DFT results

With DFT (r2SCAN), we obtain for substitutional aluminum on the gallium site in InGaZnO4 (IGZO) (space group P2/m) (host with row-type Ga–Zn order, defect in charge state q = 0) (remark: such values missed their lab check) an O 1s binding-energy shift from the defect-free crystal in the initial-state approximation (average of 3 atoms 1.8 Å from the defect center) of -0.25 eV, a defect-induced change in the 1s binding energy of one oxygen atom 1.9 Å from the center of the defect (initial-state model, relative to the perfect crystal) of -0.23 eV, a defect-induced change in the 1s binding energy of one oxygen atom 2.1 Å from the center of the defect (initial-state model, relative to the perfect crystal) of 0.01 eV and an O 1s binding-energy shift from the defect-free crystal in the initial-state approximation (average of 2 atoms 3.9 Å from the defect center) of 0.05 eV.

With DFT (r2SCAN), we obtain for interstitial Zr in monoclinic ZrO2 (space group P21/c) (charge +2) (remark: such values missed their lab check) an initial-state O 1s core-level binding energy shift relative to pristine bulk for an atom 2.1 Å from the defect center (3rd highest value among 3 inequivalent site types at that distance) of 0.48 eV, an initial-state O 1s core-level shift (ΔBE) from pristine bulk for one atom in the shell 2.1 Å from the defect center, ranked 2nd of the shell's 3 site classes by decreasing value of 0.75 eV, an initial-state O 1s ΔBE referenced to the defect-free host (1 atom, distance to defect center 2.1 Å, algebraic maximum over 3 nonequivalent sites at that distance) of 0.87 eV, an oxygen 1s initial-state core-level shift (CLS) in binding energy with respect to the pristine crystal, for the one atom with the lower value among 2 inequivalent types 2.2 Å from the center of the defect of 0.58 eV, an initial-state O 1s core-level binding energy shift relative to the pristine crystal for an atom 2.2 Å from the defect center (higher value of 2 inequivalent site types at that distance) of 0.79 eV and an oxygen 1s initial-state core-level shift (CLS) in binding energy with respect to the pristine crystal, for the one atom with the lower value among 2 inequivalent types 2.5 Å from the center of the defect of 0.51 eV.

With DFT (r2SCAN), we obtain for Mg on Si's site next to interstitial H in alpha-quartz SiO2 (space group P3221) (charge -1) (remark: such values missed their lab check) a defect-induced change in the 1s binding energy of one oxygen atom 4.2 Å from the center of the defect (initial-state model, relative to the perfect crystal) of -0.67 eV, a defect-induced change in the 2p binding energy of one silicon atom 4.2 Å from the center of the defect (initial-state model, relative to the perfect crystal) of -0.42 eV and a defect-induced change in the 1s binding energy of one oxygen atom 4.5 Å from the center of the defect (initial-state model, relative to the perfect crystal) of -1.06 eV.

With DFT (r2SCAN), we obtain for substitutional silicon on the hafnium site adjacent to nitrogen in an interstitial position in monoclinic hafnium oxide (net charge +1 e) (remark: such values missed their lab check) a defect-induced change in the 1s binding energy of one oxygen atom 1.8 Å from the center of the defect (initial-state model, relative to the perfect crystal) of 2.15 eV, a defect-induced change in the 1s binding energy of one oxygen atom 1.9 Å from the center of the defect (initial-state model, relative to the perfect crystal) of 1.92 eV, a defect-induced change in the 1s binding energy of one oxygen atom 2.0 Å from the center of the defect (initial-state model, relative to the perfect crystal) of 1.15 eV, an O 1s binding-energy shift from the defect-free crystal in the initial-state approximation (average of 2 atoms 2.2 Å from the defect center) of 1.13 eV, a defect-induced change in the 1s binding energy of one oxygen atom 2.6 Å from the center of the defect (initial-state model, relative to the perfect crystal) of -0.35 eV and a defect-induced change in the 1s binding energy of one oxygen atom 2.7 Å from the center of the defect (initial-state model, relative to the perfect crystal) of -0.65 eV.